With RPBE on rescaled r²SCAN geometries, we obtain for the V_P–O complex in hexagonal molybdenum phosphide (MoP) (P-6m2) (O coordinated by 3 Mo, vacancy formation energy included, O referenced to O$_{2}$ gas and removed P to elemental P) (remark: not checked against measurements) a solution energy (without zero-point energy) of 0.93 eV and a solution energy (with zero-point energy from r2SCAN) of 0.95 eV.

With r2SCAN meta-GGA, we obtain for nitrogen-site cadmium (Cd$_{N}$) in cubic zirconium nitride (ZrN) (Fm-3m) (Δμ$_{i}$ ≤ 0 and vacancy E$_{f}$ ≥ 0 as the only bounds on the rich limits, no limits from other compounds) (remark: not checked against measurements) a solution energy (Zr-rich, Cd from bulk Cd) of 6.38 eV and a solution energy (N-rich, Cd from bulk Cd) of 8.60 eV.

Calculations on amorphous HfO$_{2}$ with one added Na atom (q = +1 e, Fermi level in mid-gap, arithmetic mean over the global-minimum sites of the cells) with DD-PBE0 on r²SCAN geometries (remark: not checked against measurements; a learned potential made the glass; the glass settled further in some cells) yield a solution energy (against a free Na atom) of -2.58 eV.

Calculations on Zn_i in a-SiBCN:H (8% H) (net charge 0, mean of per-cell minimum-energy sites) with r2SCAN meta-GGA (remark: not checked against measurements; the glass is a bond-switching model; the guest binds to a flaw of the glass in some cells; the glass settled further in some cells) yield a solution energy (against bulk Zn) of -1.02 eV and a solution energy (against a free Zn atom) of -2.49 eV.

Calculations on a bromine interstitial defect (Br$_{i}$) in cubic palladium (Pd) (Fm-3m) (energetically preferred site, Br with 6 neighboring Pd, referenced to Br$_{2}$ gas) with r²SCAN+rVV10 on rescaled r²SCAN geometries (remark: not checked against measurements; run without spin, though r2SCAN would give the crystal moments; the small cell strains the interstitial, raising its energy) yield a solution energy (without zero-point energy) of 3.90 eV and a solution energy (with zero-point energy from r2SCAN) of 3.93 eV.

Calculations on amorphous GeSe$_{2}$ with one added Ag atom (q = +1 e, Fermi level in mid-gap, arithmetic mean over the global-minimum sites of the cells) with HSE06 on r²SCAN geometries (remark: not checked against measurements; a learned potential made the glass; the guest binds to a flaw of the glass in some cells; the glass settled further in some cells) yield a solution energy (against a free Ag atom) of -2.30 eV.

With optB86b-vdW on r²SCAN geometries, we obtain for tantalum-site palladium (Pd$_{Ta}$) in hexagonal tantalum nitride (TaN) (P-6m2) (remark: not checked against measurements) a solution energy (against bulk Pd and bulk Ta) of 3.93 eV.

With PBEsol on r²SCAN geometries, we obtain for scandium-site potassium (K$_{Sc}$) in cubic scandium trialuminide (Al$_{3}$Sc) (Pm-3m) (Δμ$_{i}$ ≤ 0 and vacancy E$_{f}$ ≥ 0 as the only bounds on the rich limits, no limits from other compounds) (remark: not checked against measurements) a solution energy (Al-rich, K from bulk K) of 1.96 eV and a solution energy (Sc-rich, K from bulk K) of 3.86 eV.

With optB86b-vdW on r²SCAN geometries, we obtain for Si on Au's site in Au (Fm-3m) (remark: not checked against measurements) a solution energy (against bulk Si) of 0.64 eV.

Calculations on amorphous W$_{39}$Si$_{23}$N$_{38}$ with one added Ta atom (initial guess: largest voids, structure relaxed, mean across sites) with r2SCAN meta-GGA (remark: not checked against measurements; a learned potential made the glass; the glass settled further at some sites) yield a solution energy (against bulk Ta) of -0.63 eV.

With r2SCAN meta-GGA, we obtain for the V_Ti–Br complex in orthorhombic titanium disilicide (TiSi$_{2}$) (Cmcm) (Br coordinated by 8 Si, vacancy formation energy included, Br from HBr releasing H$_{2}$, removed Ti referenced to elemental Ti) (remark: not checked against measurements) a solution energy (without zero-point energy) of 7.73 eV and a solution energy (with zero-point energy) of 7.73 eV.

With RPBE on r²SCAN geometries, we obtain for a zinc interstitial defect (Zn$_{i}$) in orthorhombic titanium monosilicide (TiSi) (Pnma) (remark: not checked against measurements) a solution energy (against bulk Zn) of 3.71 eV.

Calculations on N trapped at a vacancy of Nb in NbAl3 (I4/mmm) (N next to 5 Al, including the vacancy's formation, N taken from N2 gas, removed Nb referred to the pure element) with r2SCAN meta-GGA (remark: not checked against measurements) yield a solution energy (without zero-point energy) of 2.15 eV and a solution energy (with zero-point energy) of 2.16 eV.

With r2SCAN meta-GGA, we obtain for an extra Ni atom in organosilicate glass (SiCOH) whose bridges are one-quarter CH$_{2}$ (q = +1 e, Fermi level in mid-gap, arithmetic mean over the global-minimum sites of the cells) (remark: not checked against measurements; the glass is a bond-switching model) a solution energy (against bulk Ni) of 2.94 eV and a solution energy (against a free Ni atom) of -1.65 eV.

Calculations on aluminum-site ruthenium (Ru$_{Al}$) in cubic OsAl (Pm-3m) with PBEsol on r²SCAN geometries (remark: not checked against measurements) yield a solution energy (against bulk Ru and bulk Al) of 2.02 eV.

With PBEsol on r²SCAN geometries, we obtain for silicon-site vanadium in orthorhombic iridium monosilicide (IrSi) (Pnma) (Δμ$_{i}$ ≤ 0 and vacancy E$_{f}$ ≥ 0 as the only bounds on the rich limits, no limits from other compounds) (remark: not checked against measurements) a solution energy (Ir-rich, V from bulk V) of 0.16 eV and a solution energy (Si-rich, V from bulk V) of 1.61 eV.

With optB86b-vdW on r²SCAN geometries, we obtain for nitrogen-site tin (Sn$_{N}$) in cubic tungsten mononitride (WN) (Pm-3m) (remark: not checked against measurements) a solution energy (against bulk Sn and N2) of 6.24 eV.

With r²SCAN+rVV10 on rescaled r²SCAN geometries, we obtain for Ar at a vacancy trap site in cubic tungsten (W) (Im-3m) (14-fold W-coordinated Ar, vacancy E$_{f}$ included, Ar chemical potential set by Ar gas) (remark: not checked against measurements) a solution energy (without zero-point energy) of 9.91 eV and a solution energy (with zero-point energy from r2SCAN) of 9.94 eV.

Calculations on a phosphorus interstitial defect (P$_{i}$) in cubic tantalum carbide (TaC) (Fm-3m) (most stable site: P substituting for C with the C atom pushed out, P with 1 C neighbours, C atoms relaxed off their lattice sites, PH$_{3}$ as P source, H$_{2}$ released) with r2SCAN meta-GGA (remark: not checked against measurements; the small cell strains the interstitial, raising its energy) yield a solution energy (without zero-point energy) of 7.17 eV and a solution energy (with zero-point energy) of 7.01 eV.

With RPBE on rescaled r²SCAN geometries, we obtain for the V_Si–N complex in cubic nickel disilicide (NiSi$_{2}$) (Fm-3m) (relative to the vacancy-free host, N adjacent to 3 Si and 1 Ni, NH$_{3}$ as N source and H$_{2}$ as by-product, pure Si as reservoir for the removed Si) (remark: not checked against measurements) a solution energy (without zero-point energy) of 3.07 eV and a solution energy (with zero-point energy from r2SCAN) of 2.68 eV.

Calculations on interstitial Cd in Mo2C (Pbcn) with PBEsol on r²SCAN geometries (remark: not checked against measurements) yield a solution energy (against bulk Cd) of 7.56 eV.

With PBEsol on r²SCAN geometries, we obtain for hafnium-site germanium (Ge$_{Hf}$) in cubic hafnium nitride (HfN) (Fm-3m) (remark: not checked against measurements) a solution energy (against bulk Ge and bulk Hf) of 5.19 eV.

Calculations on an argon interstitial defect (Ar$_{i}$) in tetragonal ruthenium dioxide (RuO$_{2}$) (P4$_{2}$/mnm) (lowest-energy site, Ar coordinated by 7 O and 1 Ru, host Ru atoms pushed off their lattice sites, referenced to Ar gas) with r²SCAN+rVV10 on rescaled r²SCAN geometries (remark: not checked against measurements; run without spin, though r2SCAN would give the crystal moments; the small cell strains the interstitial, raising its energy) yield a solution energy (without zero-point energy) of 8.60 eV and a solution energy (with zero-point energy from r2SCAN) of 8.65 eV.

With RPBE on r²SCAN geometries, we obtain for interstitial Ag in Ti2AlN (P63/mmc) (remark: not checked against measurements) a solution energy (against bulk Ag) of 2.48 eV.